{"formula": "gaseous YCl2(OiPr)", "case": "name: dichloro(isopropoxo)yttrium", "xc": "binary-encounter-Bethe (BEB) theory on Hartree-Fock orbitals with an ωB97M-V threshold", "remark": "not checked against measurements; Hartree-Fock's electronic state may differ from DFT's", "electron-impact TICS at 12 eV [Å²]": 0.200, "electron-impact TICS at 15 eV [Å²]": 2.29, "electron-impact TICS at 20 eV [Å²]": 6.74, "electron-impact TICS at 30 eV [Å²]": 12.8, "electron-impact TICS at 50 eV [Å²]": 18.0, "electron-impact TICS at 70 eV [Å²]": 19.2}
{"formula": "pristine Cu(111)", "case": "C atom (bonded to N and 2 C; C-N 1.36 Å, C-C 1.39 to 1.41 Å) of intact adsorbed benzotriazole, surface concentration Γ = 1.14 nm⁻²", "xc": "PBEsol ΔSCF on r2SCAN+rVV10 geometries", "remark": "its lab check passed, but had no case like this", "C 1s XPS peak position on a Fermi-referenced binding-energy scale calibrated with one measured line [eV]": 286.27}